First-principles data

compound; space group; theory; result
hexagonal RbMgCl3; P63/mmc; r2SCAN+rVV10; "electron mass (in the ab plane) 0.38 m_e; electron mass (along c) 0.40 m_e"
C5H4CoNO3P; P21/c; r2SCAN+rVV10; "electron mass (along a) 2.0 m_e; electron mass (along b) 16 m_e; electron mass (normal to the ab plane) 34 m_e"
orthorhombic Sn4SeS3; Pmn21; r2SCAN+rVV10; "electron mass (along b) 0.19 m_e; electron mass (along c) 0.73 m_e; electron mass (along a) 0.81 m_e"
Na3CeY2S6; C2/m; r2SCAN meta-GGA; "electron mass (along b) 0.82 m_e; electron mass (normal to the bc plane) 0.83 m_e; electron mass (along c) 0.85 m_e"